WC-type ZrS by PBEsol -> elastic stiffness c44 145.2 GPa, VRH Poisson's ratio 0.245, longitudinal sound velocity v_l (polycrystalline) 6.879 km/s, polycrystalline transverse sound velocity 3.997 km/s, θ_D^el 510.6 K
Ti4W2CN (space group P-3m1) by SevenNet-0 (machine-learned potential) -> elastic stiffness c44 47.32 GPa, VRH Poisson's ratio 0.367, longitudinal sound velocity v_l (polycrystalline) 5.787 km/s, polycrystalline transverse sound velocity 2.656 km/s, θ_D^el 376.0 K